DFT results

Q: What does r²SCAN ΔSCF on r²SCAN+rVV10 geometries give for a surface Zn atom (bonded to 3 O, and to F of the adsorbate; 1.0 Å below the adsorbate-free surface's top heavy atom; Zn-O 1.86 to 1.96 Å, Zn-adsorbate F 2.01 Å; one of 3 alike) beside the adsorbed product of the step WF5* → WF4* + F* (earlier: WF6 dissociates at its bond to F) on bare wurtzite ZnO(10-10) (coverage 0.75 per nm²) (remark: its lab check passed, but had no case like this; the product may have lower forms)?
A: The XPS chemical shift of Zn 2p3/2 from the substrate component is 0.17 eV, the Zn 2p3/2 BE shift from the substrate line (initial-state part only) is -0.04 eV and the final-state relaxation term in BE(Zn 2p3/2) − BE(substrate Zn 2p3/2) is 0.21 eV.